Formula & Case & Functional & Remark & Base-10 logarithm of the desorption rate constant in s⁻¹ at 200 °C & Base-10 logarithm of the desorption rate constant in s⁻¹ at 300 °C & Base-10 logarithm of the desorption rate constant in s⁻¹ at 400 °C \\
\hline
CH3OH adsorbed on the Rh (211) facet & - & detailed balance with unit sticking on optB88-vdW//rev-vdW-DF2 & the same calculation in rev-vdW-DF2 missed its lab check on binding energies & 7.4 & 8.8 & 9.8 \\
BH2Cl adsorbed on Ru(0001) & - & detailed balance with unit sticking on r²SCAN+rVV10//rev-vdW-DF2 & the same calculation in rev-vdW-DF2 missed its lab check on binding energies & -14.7 & -9.2 & -5.3 \\
SiH3N(CH3)2 adsorbed on the Mo (110) facet & - & detailed balance with unit sticking on r²SCAN+rVV10//rev-vdW-DF2 & the same calculation in rev-vdW-DF2 missed its lab check on binding energies; some starts fell apart, so it may be short-lived & -16.5 & -10.3 & -6.0 \\
Al(dmap)(CH3)2 adsorbed on Al/Ni-terminated NiAl(110) & dmap: 1-dimethylamino-2-propoxide & detailed balance with unit sticking on r²SCAN+rVV10//rev-vdW-DF2 & the same calculation in rev-vdW-DF2 missed its lab check on binding energies & 2.7 & 5.4 & 7.3 \\
CH3C(CH2)OH adsorbed on the Ir (211) facet & - & detailed balance with unit sticking on r²SCAN+rVV10//rev-vdW-DF2 & the same calculation in rev-vdW-DF2 missed its lab check on binding energies & -7.7 & -3.3 & -0.2 \\
adsorbed HCN on Si-terminated tetragonal MoSi2(112) & - & detailed balance with unit sticking on rev-vdW-DF2 & this method missed its lab check on binding energies; the surface itself rearranges & 0.4 & 3.4 & 5.4 \\
HCHO on the Ni/Si-terminated NiSi(010) surface (b < a < c setting) & - & detailed balance with unit sticking on r²SCAN+rVV10//rev-vdW-DF2 & the same calculation in rev-vdW-DF2 missed its lab check on binding energies & -11.2 & -6.3 & -2.8 \\
Hdmap adsorbed on Si-terminated NiSi2(111) & Hdmap: 1-dimethylamino-2-propanol & detailed balance with unit sticking on optB88-vdW//rev-vdW-DF2 & the same calculation in rev-vdW-DF2 missed its lab check on binding energies & 6.7 & 8.6 & 9.8 \\
N2H4 adsorbed on W(110) & - & detailed balance with unit sticking on RPBE//rev-vdW-DF2 & the same calculation in rev-vdW-DF2 missed its lab check on binding energies & 7.1 & 8.8 & 10.0 \\
CH4 on (131)-oriented C54 TiSi2 with a mixed Si/Ti terminating layer (crystal axes chosen so that a < b < c) & - & detailed balance with unit sticking on r²SCAN+rVV10//rev-vdW-DF2 & the same calculation in rev-vdW-DF2 missed its lab check on binding energies & 9.2 & 10.0 & 10.5 \\
AlCp adsorbed on Al-terminated θ-CuAl2(001) & - & detailed balance with unit sticking on optB88-vdW//rev-vdW-DF2 & the same calculation in rev-vdW-DF2 missed its lab check on binding energies & 3.0 & 5.2 & 6.7 \\
adsorbed acacH on Cu(111) & Hacac: acetylacetone (enol) & detailed balance with unit sticking on optB88-vdW//rev-vdW-DF2 & the same calculation in rev-vdW-DF2 missed its lab check on binding energies & 9.2 & 10.4 & 11.2 \\
AlCl adsorbed on the Al/Ir-terminated IrAl(110) surface & - & detailed balance with unit sticking on RPBE//rev-vdW-DF2 & the same calculation in rev-vdW-DF2 missed its lab check on binding energies & -15.0 & -9.6 & -5.9 \\
AlHCl2 adsorbed on the Al/Co-terminated CoAl(110) surface & - & detailed balance with unit sticking on r²SCAN+rVV10//rev-vdW-DF2 & the same calculation in rev-vdW-DF2 missed its lab check on binding energies; the slab's lower magnetic state isn't used & -15.3 & -9.8 & -6.0 \\
Ru(CO)4 on CsCl-type RuSi(110) terminated by both Ru and Si & - & detailed balance with unit sticking on optB88-vdW//rev-vdW-DF2 & the same calculation in rev-vdW-DF2 missed its lab check on binding energies & -15.7 & -9.9 & -5.8 \\